DFT results

Crystal; Space group; Theory; Result
Cs2KCrF6; Fm-3m; r²SCAN+U; bulk modulus K 41 GPa
Mg₆RhPd; I4/mmm; r2SCAN; formation energy per atom -0.35 eV per atom
Sc₆CoSe₂; P6̄2m; r2SCAN; "stiffness matrix element C11 132 GPa; stiffness matrix element C12 63.8 GPa; stiffness matrix element C13 47.6 GPa; stiffness matrix element C33 126 GPa; stiffness matrix element C44 61.1 GPa"
C₁₇H₁₁Cl₆NO₄; P1̄; r²SCAN+rVV10; formation energy per atom -0.23 eV per atom